When PdCu2Se (space group Cmcm) is calculated with DFT (r2SCAN), the magnetic moment is 0.00 μB per atom.

When NaBiS2 (space group R-3m) is calculated with a fit to the RPA's screening (on r2SCAN's bands), the range-separation parameter of the model dielectric function is 1.19 Å⁻¹.

When vanadium tungsten silicide (V5W5Si6) (space group Cm) is calculated with DFT (r2SCAN), the atomic volume is 13.7 A^3/atom.

When scandium iron antimonide (Sc6FeSb2) (space group P-62m) is calculated with DFT (r2SCAN), the average vacancy-set energy is 1.62 eV.